| formula | symmetry | case | functional | workfunction [eV] |
|---|---|---|---|---|
| YGeS(102) slab | P4/nmm | - | r2SCAN+rVV10 | 4.4 |
| SrCu₂MnN₂(111) slab | P4/nmm | - | DFT-r2SCAN | 3.8 |
| BaIrAs₂(102̄) slab | P2₁/m | - | DFT-r2SCAN | 3.5 |
| NiPd3Cu2In2 | Fmmm | (101) surface, no spin | DFT-r2SCAN | 4.5 |
| B2 ZrCo | Pm-3m | (221) surface | DFT-r2SCAN | 3.4 |
| ZrCoSi(201) slab | Pnma | - | DFT-r2SCAN | 3.9 |
| Gd₃Ir(031) slab | Pnma | - | r2SCAN+rVV10 | 3.4 |
| PtGaSi(011̄2) slab | R3̄m | - | DFT-r2SCAN | 4.8 |